Calculated properties

initially bare Ir(100), after adsorbing 0.9 S per nm², reaction 1/2 S2(g) → S(surface), 1.18 nm² cell | r²SCAN+rVV10 (remark: this method missed its lab check) | integral reaction energy at this coverage, averaged from zero coverage: -3.82 eV
initially unpassivated ruthenium (0001) surface with iodine adsorbed to an areal density of 11.9 atoms/nm², reaction HI(g) → I(surface) + 1/2 H2(g), lateral cell area of 0.76 nm² | rev-vdW-DF2//r²SCAN+rVV10 (remark: r2SCAN+rVV10 missed its lab check; a rebuilt layer, which a real surface needn't reach) | integral reaction energy at this coverage, averaged from zero coverage: -1.10 eV
α-quartz SiO2(10-10) with 7.6 vicinal silanols per nm², after adsorbing 0.8 HF per nm², reaction HF(g) → HF(surface, split or whole), lateral cell area of 1.31 nm² | rev-vdW-DF2//r²SCAN+rVV10 (remark: not checked against measurements) | integral reaction energy at this coverage, averaged from zero coverage: -0.73 eV
initially unpassivated rhodium (100) surface with sulfur adsorbed to an areal density of 13.9 atoms/nm², reaction 1/2 S2(g) → S(surface), lateral cell area of 1.15 nm² | r²SCAN+rVV10 (remark: this method missed its lab check; a rebuilt layer, which a real surface needn't reach; its electronic state is in doubt; r2SCAN+rVV10's magnetism here may be an artefact) | integral reaction energy at this coverage, averaged from zero coverage: -2.48 eV | avg. reaction energy, initial coverage 10.5 nm⁻², final coverage as stated: -1.34 eV